We ran DFT (PBE) on O₄Ti₃ (I4/mmm) and found that its shear modulus G is 109 GPa and its modulus of elasticity is 281 GPa.

When Rb4CoO2I2 (Immm) is calculated with r2SCAN+rVV10, the computed lowest direct bandgap is 1.06 eV.

When LiPdScSn (F-43m) is calculated with DFT (PBE), the volume per atom is 17.4 Å^3/atom.

When LiTlF4 (P3) is calculated with HSE06 hybrid DFT, the computed lowest direct bandgap is 4.24 eV.

When ClIPt (Pc) is calculated with HSE06 hybrid DFT, the computed lowest direct bandgap is 2.21 eV.

We ran r2SCAN meta-GGA on BeGeLi₂O₄ (Pmn2₁) and found that its crystallographic density D_x is 3.59 g/cm^3 and its cohesive energy (E_coh) is 5.12 eV atom⁻¹.

We ran r2SCAN meta-GGA on KAg3O2 (R-3m) and found that its E_f is -0.46 eV atom⁻¹.

We ran DFT (PBE) on CaCo4As3 (P4/mmm) and found that its crystallographic density D_x is 6.81 g/cm^3, its E_hull (compound itself excluded from the hull) is 29 meV/atom, its cohesive energy (E_coh) is 4.28 eV atom⁻¹ and its N(E_F) is 0.54 per eV per atom.

When CaCoLaO₄ (P4/mmm) is calculated with r2SCAN meta-GGA, the E_f is -2.70 eV atom⁻¹.

When BaO₄Ru (I-42m) is calculated with r2SCAN meta-GGA, the E_f is -1.76 eV atom⁻¹.

When Ag2Cd (P-62m) (no spin) is calculated with r2SCAN meta-GGA, the volume per atom is 18.3 Å^3/atom.

When CrCu₂Se₄ (P-42m) is calculated with r2SCAN+rVV10, the E_f is -0.29 eV atom⁻¹.